Simulation summary

formula  case  theory  remark  result
AlN  Ca_Al-Zn_Al, charge +1, spin 3/2, about Cs symmetry, nucleus: Zn with 4 N at 1.97 to 2.07 Å, part of the defect, 3.96 Å from the atom with the most spin  PBEsol on HSE06 geometries  a state with opposed spins is lower; the ground state is unsure  zinc-67 nuclear quadrupole coupling constant (NQCC) 29.9 MHz; integrated spin magnetization in the atom's Voronoi volume 0.068 electrons
pristine Al(111)  ordered monolayer of the alcohol C4H10O (R-OH → RO* + ½ H2, R = butyl), molecular coverage 4.84 nm⁻², 1 per periodic cell  rev-vdW-DF2  not checked against measurements; a thicker slab binds a little more weakly  reaction energy per molecule relative to the uncoated surface and gas-phase molecules (negative = favorable) -1.39 eV; SAM formation energy per area vs the unfunctionalized surface and gas-phase precursor (favorable when negative) -6.7 eV/nm²